Computed values

PbI2 (lead iodide) (space group I4_1/amd, #141) / hybrid DFT (HSE06) / theoretical bandgap energy 2.39 eV [lab value: PbI2 (P-3m1): band gap = 2.3 eV]